DFT results

| Crystal | System | Theory | Remark | Result |
|---|---|---|---|---|
| Mo (110), bare | reaction Mo(NMe2)4 → Mo(NMe2)3* + NMe2* (Mo(NMe2)4 = tetrakis(dimethylamido)molybdenum) at a full inhibitor layer of (dimethylamino)trimethylsilane (bound by SiMe3(NMe2) → SiC5H14N* + ½ H2; 2.0 per nm²), less one molecule per cell,, 1.54 nm² periodic slab, gas held at 10 Pa | transition-state theory on r2SCAN+rVV10 | not checked against measurements; with estimated vibrations | base-10 logarithm of the per-site net rate in s⁻¹ at 150 °C, assuming no competing reactions 4.2; base-10 logarithm of the per-site net rate in s⁻¹ at 250 °C, assuming no competing reactions 4.1; base-10 logarithm of the per-site net rate in s⁻¹ at 350 °C, assuming no competing reactions 4.0 |
| the aqueous cleavage of the Si-O bond of SiF2-O in the ring SiF2O(SiH2O)2 (a cluster model of strained SiO2) by OH⁻ | 3 further explicit waters, etchant at 1 mol/L, associative path | r2SCAN-D4/SMD//B3LYP-D4 | this method missed its lab check; the change with temperature is unreliable | base-10 logarithm of the per-bond Eyring rate in s⁻¹ at 80 °C and an etchant concentration of 1 mol L⁻¹ 7.8 |
| fluorine-doped silicate glass (SiOF) with 7 at% F (Si36F8O68 supercell) | one NH3 molecule, bottleneck of one cell, d(center–nearest atom) = 2.37 Å in the unperturbed host, guest–host d_min = 1.89 Å for H···F | r2SCAN on r2SCAN+rVV10 geometries | not checked against measurements; the glass is a bond-switching model | Ea for permeation (highest transition state on the easiest route through the glass vs. the free gas) 0.19 eV; migration barrier from the lowest-energy site to the highest saddle point on the most favorable path through the glass 0.63 eV |
| initially clean InP(110) after adsorption of 4.1 H atoms per nm² | reaction 1/2 H2(g) → H(surface), surface unit cell of 1.47 nm² | HSE06//r2SCAN+rVV10 | r2SCAN+rVV10 missed its lab check on metals | mean ΔE_rxn from zero up to this coverage -0.20 eV; coverage-averaged reaction energy, 2.7 nm⁻² → this coverage -0.27 eV |
| the gas-phase dissociative ionization e⁻ + Fe(chd)(CO)2 → Fe(chd)(CO) + CO⁺ + 2 e⁻ | chd: 1,3-cyclohexadiene | PBE0-D3(BJ)//ωB97X-D3(BJ) | not checked against measurements; the double hybrid and the other functionals disagree; a ground state's spin is unsure | minimum energy thermochemically required for the reaction at 0 K 15.11 eV |
| a 4-atom Ag cluster on bare TiC(100) | lowest form found, unreacted with the surface | RPBE | the same calculation in r2SCAN+rVV10 missed its lab check | binding energy per atom relative to isolated adatoms (positive = bound) 0.48 eV; energy to remove one atom from the cluster as an isolated adatom 0.42 eV; formation energy per atom with respect to bulk metal 0.51 eV; Eb = (E_slab + n E_atom − E_cluster/slab)/n 1.51 eV; reaction energy for dissociation into adsorbed fragments of 2 and 2 atoms 1.21 eV |
| free-standing HfO2 slab (parent phase: monoclinic P21/c, orientation: (100), cation layers: 3) | adsorbate-free | r2SCAN+rVV10 | not checked against measurements; it may have no barrier to the lower form; only metastable; the k-mesh can miss a band edge | bulk-referenced EA on the higher-vacuum-level side of the slab 3.53 eV; electron affinity (EA) based on the bulk conduction band edge, on the side where the vacuum level is lower 2.39 eV |
| low-density amorphous InGaZnO4 (4.75 g/cm³) | O atom (bonded to 2 In and 1 Ga; 3.81 Å from the defect) at interstitial H (charge -1; as H on metal; nearest metals In at 1.7 Å, Ga at 2.8 Å, Ga at 3.5 Å and Zn at 3.7 Å) | DFT-r2SCAN | such values missed their lab check; a learned potential made the glass; usually not the lowest form at this charge | oxygen-17 quadrupolar coupling C_Q 5.87 MHz; quadrupolar asymmetry 0.40 |
| polar orthorhombic (Pca21) Hf0.5Zr0.5O2 with Ga on 6.25% of the cation sites and Ta on 6.25% of the cation sites | stress-free, one quasi-random Hf14Zr14Ga2Ta2O64 cell | r2SCAN+rVV10 | - | unit-cell volume per cation site 33.19 Å³; mean polar displacement of the anions from their fluorite sites 0.262 Å |
| perovskite polymorph of SrZrO3 | film orientation: (001), biaxial strain: -3%, SG: P21/m, axes: pseudocubic, a ≤ b | PBEsol on r2SCAN+rVV10 geometries | not checked against measurements | mean Born dynamical charge of oxygen in the a direction -2.82 e; average O Born charge Z* parallel to b -2.82 e; mean oxygen Born dynamical charge along c -2.78 e |
| CHCCHC adsorbed on Ir(111) precovered with 5.8 O per nm² | 1.03 nm² cell | rev-vdW-DF2 | - | d(C_ads–Ir_surf), shortest 1.98 Å; longest C–C bond in the adsorbed species 1.44 Å; C–H bond length in the adsorbate 1.09 Å |
| charge-compensated La/Al co-doped polar orthorhombic HfO2 (Pca2_1) with La on 6.25% and Al on 6.25% of cation sites and vacancies on 3.12% of O sites | zero stress, single Hf28La2Al2O62 SQS cell, homogeneous polarization switching with polar and spacer layers interchanged | DFT-r2SCAN | not checked against measurements; the polar phase is strongly distorted; includes an atom's hop to another site | barrier height for polarization switching 26.8 meV per formula unit; energy of the polarization-reversed state with respect to the starting state, for a fixed dopant arrangement 6.6 meV per formula unit; spontaneous polarisation along c, taken as half the switched charge 40.4 μC/cm2 |
| Ca4Ti3O10 in the Ruddlesden-Popper structure | stress-free, space group P21/c, the ideal Ruddlesden-Popper cell's axes a ≤ b, single domain at 0 K and fixed strain | DFT-PBEsol | the same calculation in r2SCAN+rVV10 missed its lab check; the Ruddlesden-Popper cell can't hold tilts that may lower it | smallest principal component of the static permittivity tensor 34.6; principal static dielectric constant ε2 (ε1 ≤ ε2 ≤ ε3) 183; maximum principal static relative permittivity 263 |
| the reaction Mo(PF3)4* → Mo(PF3)3* + PF3* on Si-terminated tetragonal MoSi2(112) | - | RPBE//rev-vdW-DF2 | the surface itself rearranges | Ea from the adsorbed reactant 0.23 eV |
| gaseous Nb(SH)4⁺ | singlet, cation of: tetrakis(sulfanyl)niobium | ωB97X-D3(BJ) | - | zero-point energy 1.006 eV |
| reaction Al(hfac)* → Al* + hfac* on Ru(0001) | hfac: hexafluoroacetylacetonate | r2SCAN+rVV10//rev-vdW-DF2 | the same calculation in rev-vdW-DF2 missed its lab check | Ea from the adsorbed reactant 1.59 eV |